DFT results

crystal	symmetry	case	functional	result
Mo1 Nb1 (110) surface	Pm-3m	11.4 Å slab	PBE	mean NN distance 2.745 Å; film thickness measured between the outermost atomic centers 9.005 Å; minimum interatomic distance 2.731 Å
PdAuSn8	-	(010) film, about 12 Å thick (on the ordered crystal's own axes), with Bi for the outermost Sn	PBEsol	mean NN distance 2.831 Å; z_max − z_min of the atomic positions 9.102 Å; nearest-neighbor distance between a substituted site and the rest of the film 2.913 Å
Ge5 S2 Te3 (010) surface	Cm	4.0 Å slab	PBEsol	mean NN distance 2.531 Å; film thickness measured between the outermost atomic centers 2.134 Å; minimum interatomic distance 2.401 Å
Ga1 In3 Sb4 (010) surface	Cm	9.2 Å slab	PBE	mean NN distance 2.778 Å; film thickness measured between the outermost atomic centers 7.776 Å; minimum interatomic distance 2.679 Å